First-principles data

The tin–copper complex (Sn_Hf–Cuᵢ) in monoclinic HfO₂ (charge +2, spin 1/2, about C1 symmetry, nucleus: O with 1 Cu at 1.91 Å and 3 Hf at 2.15 to 2.21 Å, 1.91 Å from the atom with the most spin) was studied in PBEsol on HSE06 geometries, where its ¹⁷O hyperfine coupling (Axx + Ayy + Azz)/3 equals -33.9 MHz, its ¹⁷O anisotropic HFCC A_aniso (A∥ = A_iso + 2A_aniso) equals -18.9 MHz, its ¹⁷O NQCC equals -3.66 MHz and its Voronoi atomic spin population ρ equals 0.113 electrons.
Within DFT (r2SCAN), an O atom (bonded to 2 In and 1 Zn; to 2 In and 2 Zn without the defect; 2.91 Å from the defect) at an O vacancy holding two H (charge +2; as one H on metal and a hydroxyl; the missing O was bonded to 4 Zn; nearest metals Zn at 1.7 Å, Zn at 2.0 Å, Zn at 2.2 Å, Zn at 2.6 Å and In at 3.1 Å) in amorphous In-Zn oxide (In:Zn = 1:5) (remark: such values missed their lab check; a learned potential made the glass; includes a lasting rearrangement of the glass) is found to have a ¹⁷O quadrupolar coupling constant C_Q of 2.67 MHz and an asymmetry parameter of the nuclear quadrupole interaction of 0.58.
The reaction H(g) + F* → HF(g) (abstraction by a radical) at a surface Si atom on otherwise H-covered 4H-SiC(11-20) (a neighbouring C bears H, 1.07 nm² cell) was studied in transition-state theory on r²SCAN+rVV10 (remark: this method missed its lab check on barriers; a barrierless path may exist; a lower path may exist), where its common logarithm of the barrier-crossing frequency per free site, in s⁻¹, from the gas at 1 Torr and 1100 °C equals 0.4, its common logarithm of the barrier-crossing frequency per free site, in s⁻¹, from the gas at 1 Torr and 1350 °C equals 1.3 and its common logarithm of the barrier-crossing frequency per free site, in s⁻¹, from the gas at 1 Torr and 1600 °C equals 2.0.
Hf dissolved in Nb [No. 229] was studied in RPBE on r²SCAN geometries (remark: the same calculation in r2SCAN missed its lab check on differences between solutes), where its activation energy for vacancy-mediated diffusion at equilibrium, referenced to the most stable site equals 2.88 eV.
The reaction Si-N + H2 → Si-H + H-N of one molecule with one Si-N bond in Hf₂Si₂O₅N₂ in the amorphous state (at one 1.68 Å bond picked for a low transition state, with the attacked Si bonded to 2 O and 2 N, and the leaving N to 2 Si and 1 Hf at angles of 121° and 128° to the bond, with the molecule beside it, before it reacts) was studied in r²SCAN+rVV10 (remark: a learned potential made the glass), where its atoms-in-molecules (AIM) charge on the Si undergoing attack equals 3.20 e, its Bader effective charge of the departing N atom equals -2.14 e, its QTAIM charge of the molecule's attacking H atom equals 0.01 e and its Bader effective charge of the H atom that undergoes transfer equals -0.01 e.
polar o-phase ZrO₂ (Pca2_1) doped with Mg on 3.12% of cation sites, with 1.56% of the O sites vacant for charge compensation and a further 3.12% vacant uncompensated (no applied stress, one SQS realization with cell contents Zr₃₁MgO₆₁) was studied in hybrid DFT (HSE06) (remark: not checked against measurements), where its lattice constant a equals 5.240 angstrom, its lattice constant b equals 5.054 angstrom and its lattice parameter c equals 5.083 angstrom.
The reaction F* + H* → HF(g) (recombinative desorption) at facing atoms of two dimer rows (Si-F and Si-H) on otherwise hydrogen-terminated Si(001)-2×1 surface (2.36 nm² supercell) was studied in r²SCAN+rVV10 (remark: its k-points omit Γ, so the gap may be too wide), where its pre-reaction HOMO level of the slab relative to E_vac equals -5.47 eV, its pre-reaction slab LUMO (vs. vacuum) equals -3.51 eV and its highest occupied orbital energy E_HOMO of the reacted slab (vacuum level at zero, any gaseous product desorbed) equals -5.12 eV.
Within DFT (r2SCAN), Zr substituting for Rh at the Σ5 (310)[001] symmetric tilt grain boundary in RhAl with the CsCl structure (solute coverage of one atom per 0.84 nm²) (remark: not checked against measurements) is found to have a minimum segregation energy over all sites, relative to a substitutional site in bulk RhAl (negative if bound) of -2.74 eV.
A Zn atom (bonded to 4 O; 3.73 Å from the defect) at an O vacancy holding two H (charge 0; as two H on metals; the missing O was bonded to 4 Zn; nearest metals Zn at 1.7 Å, Zn at 2.0 Å, Zn at 2.5 Å, Zn at 3.1 Å and Zn at 3.4 Å) in amorphous In-Zn-O with In:Zn = 1:3 was studied in DFT (r2SCAN) (remark: not checked against measurements; a learned potential made the glass; includes a lasting rearrangement of the glass; with the core hole its sign may differ), where its initial-state Zn 1s binding energy relative to the average for zinc in the defect-free film equals -0.21 eV and its defect-induced initial-state shift in the Zn 1s binding energy of the same atom equals 0.04 eV.
a bilayer of GaSe-type GaInS2 (S-Ga-In-S from the bottom) on PtSe2 in AbC BaaB stacking (stacking order: bottom → top, anions: uppercase, in-plane lattices: strained to match) was studied in HSE06-D3(BJ) on r²SCAN+rVV10 geometries (remark: not checked against measurements; sensitive to the layer spacing, which this method didn't relax), where its energy relative to AbC AccA stacking equals 0.75 meV per unit cell.
A C atom (in C11H22HfN3; bonded to 3 H and N; one of 6 alike) of reacted HfCp(NMe2)3 (split into C11H22HfN3 (on N and Si) and H (on N)) on β-Si₃N₄ (0001) surface without adsorbates (adsorbed at a surface density of 0.67 × 10¹⁴ per cm²) was studied in r²SCAN+rVV10 (remark: the surface is metastable, as it has a lower form; other products may be lower), where its bond length d(C-H) equals 1.09 angstrom, its bond length d(C-N) equals 1.48 angstrom and its perpendicular height above the outermost heavy atom of the adsorbate-free substrate equals 2.1 angstrom.
Within harmonic transition-state theory on RPBE//rev-vdW-DF2, the elementary step cyclo[CH₂CH₂CH₂CH₂CH₂]* → cyclo[CH₂CH₂CH₂CH₂CH]* + H* on the Si/Ti-terminated Ti₅Si₃(0001) surface (remark: the program warned about an electronic state) is found to have a log10 of the reverse rate constant in s⁻¹ at 300 °C, per site at unit coverages of -4.2 and a reactive sticking coefficient at 300 °C (log10) of -11.1.
Si in place of one Ni atom 5.2 Å below the ferromagnetic Ni(100) surface was studied in BEEF-vdW on rescaled rev-vdW-DF2 geometries (remark: the same calculation in rev-vdW-DF2 missed its lab check on pure metals), where its substitution energy of Si for Ni relative to solid Si and ferromagnetic bulk Ni equals -1.52 eV.
Mg on Al's site next to Y on Al's site in α-Al2O3 [R-3c] (charge 0, spin 1/2, about C1 symmetry, nucleus: Al with 6 O at 1.80 to 1.99 Å, 1.97 Å from the atom with the most spin) was studied in r²SCAN on HSE06 geometries, where its Voronoi atomic spin population ρ equals -0.007 electrons.
A free-standing 0.75 nm thick (101) film of CuAl2 [I4/mcm] (12 atomic layers, both faces Al-terminated and cut 0.34 Å above the next Cu layer, with 4.3 N atoms/nm² adsorbed in an ordered layer on the top face, 300 K, current along [1-1-1]) was studied in RPBE on rescaled r²SCAN geometries (remark: not checked against measurements; partly reconstructed from the ideal cut), where its width-normalized ballistic conductance at ΔEF = -0.2 eV equals 5.40 G₀/nm, its width-normalized ballistic conductance at ΔEF = -0.1 eV equals 4.70 G₀/nm, its width-normalized ballistic conductance at ΔEF = +0.1 eV equals 4.37 G₀/nm and its width-normalized ballistic conductance at ΔEF = +0.2 eV equals 4.32 G₀/nm.
Within RPBE on r²SCAN+rVV10 geometries, the TiN/Al₀.₆₇Sc₀.₃₃N/TiN stack in short circuit ((0001)-oriented wurtzite film, Ti-terminated (111) electrodes) (8 cation planes thick, ordered alloy with zigzag chains of the rarer cation, rock-salt TiN strained to fit the film, abrupt single-domain model, with 1/3 N removed and 1/3 O added for each outermost cation at its top interface, at the bottom electrode) (remark: the same calculation in r2SCAN+rVV10 missed its lab check; the electrode is strained by up to 5.6%; includes any change in the interface's bonding) is found to have a change in electron Schottky barrier height on polarization reversal (P away from minus toward the electrode) of -1.10 eV.